Calculated properties

[DFT-r2SCAN] Y4RuIr (space group C2/c), Ta on the Y site (Ta_Y) (12-fold site), 1 of 16 replaced: ΔE_sub = 1.18 eV
[AM05] B5N4As (space group Imm2), Ge on the B site (Ge_B) (next to 3 N), 1 of 25 replaced (remark: doubtful: it includes the strain energy of another functional's geometry): ΔE_sub = 5.07 eV
[DFT-HSE06] half-Heusler TiPtGe (space group F-43m), V substituting for Ti, 1 in 8 (remark: doubtful: it includes the strain energy of another functional's geometry): ΔE_sub = 1.54 eV
[DFT-HSE06] BaY2O4 (space group Cmcm), La on the Ba site (La_Ba), 1 of 4 replaced: ΔE_sub = -0.05 eV
[SevenNet-0 (machine-learned potential)] FeGe2 (space group I4/mcm), Pd on the Ge site (Pd_Ge), 1 of 16 replaced: ΔE_sub = -0.99 eV
[DFT-PBEsol] La2Si2O7 (space group P1), Se on the O site (Se_O) (site 1 of 14), 1 of 28 replaced (remark: doubtful: the cell isn't fully relaxed): ΔE_sub = 4.26 eV
[DFT-r2SCAN] SrTiPt2Al (space group I-4m2), Hg substituting for Al, 1 in 5: ΔE_sub = 1.31 eV
[DFT-PBEsol] Pb2SSe (space group Pm), P on the S site (P_S) (site 1 of 3), 1 of 12 replaced (remark: doubtful): ΔE_sub = 1.43 eV
[DFT-HSE06] Ag6ZnGa (space group P4/mmm), Cd on the Ga site (Cd_Ga), 1 of 4 replaced: ΔE_sub = -0.19 eV
[SevenNet-0+D3(BJ) (machine-learned potential)] beta-Al2TiO5 (space group Cmcm), Ca substituting for Ti, 1 in 6: ΔE_sub = 4.93 eV
[DFT-PBEsol] blue gold (AuIn2), Ag on the In site (Ag_In), 1 of 16 replaced (remark: doubtful): ΔE_sub = 0.49 eV
[rev-vdW-DF2] ThSi2-type YSi2 (space group I41/amd), La substituting for Y, 1 in 10 (remark: doubtful: it includes the strain energy of another functional's geometry): ΔE_sub = -0.10 eV